rhombohedral LuGaO3 (R-3c, No. 167) was studied in HISS, where its calculated band gap equals 6.89 eV.
In experiments on SrIn2O4 (tunnel structure, Pnma), the band gap is 3.6 eV. monoclinic SrIn2O4 (P2_1, No. 4) was studied in DSH, where its calculated band gap equals 4.07 eV.
In the lab, unstrained Pt0.5Ni0.5 (alloy, disordered fcc, Fm-3m) shows a band gap of 0 eV (a metal, no gap). rhombohedral NiPt (R-3m, No. 166) (+2.25% (10-10) biaxial strain, out-of-plane dimension fixed) was studied in LDA, where its calculated band gap equals 0.00 eV.
In3AlP3As (Amm2) (+1.2% biaxial strain in the (010) plane) was studied in PBEsol+D3(BJ), where its calculated band gap equals 0.61 eV.